Calculations on Co8N (Fm-3m) with r2SCAN+DMFT at 600 K with a fixed double counting yield a proportion of states on the magnetic ions at the poorer edge of the DMFT band gap, defined as 0 if the gap is absent or set by a broad band of 0.00 %.

With r2SCAN, we obtain for a (214)-oriented Sc4NiAu3 surface (P4/mmm) (spin polarisation off) a vacuum work function of 3.46 eV.